methylated amorphous SiO$_{2}$ with 2.8 Si-CH$_{3}$/nm² and 1.4 OH/nm² (model of SiOCH), reaction Ru(tmm)(CO)3 → Ru(tmm)(CO)2* + CO (Ru(tmm)(CO)3 = tricarbonyl(trimethylenemethane)ruthenium) at a full inhibitor layer of butanoic acid (bound by nPrCOOH + OH* → C4H7O2* + H2O; 0.7 per nm²), 1.45 nm² cell, gas at 10 Pa; transition-state theory on rev-vdW-DF2//r2SCAN+rVV10 (remark: not checked against measurements; an unconfirmed saddle; one patch of a glass that a learned potential made; the slab may have a lower form; with estimated vibrations); Arrhenius activation energy referenced to the adsorbed state at 250 °C 1.72 eV; log k (base 10, k in s⁻¹) for the surface reaction from the adsorbed state at 250 °C -3.5; log10 of the rate constant of the reverse reaction in s⁻¹ at 250 °C 9.8; base-10 logarithm of the reactive sticking coefficient, 250 °C -17.5